Calculated properties

* sigma-9 (114)[1-10] symmetric tilt grain boundary in bcc W containing B, Γ = 1/0.85 atoms/nm²: RPBE (remark: the same calculation in r2SCAN missed its lab check) segregation energy from an interstitial site in bulk W (negative if bound) (most stable site) -3.87 eV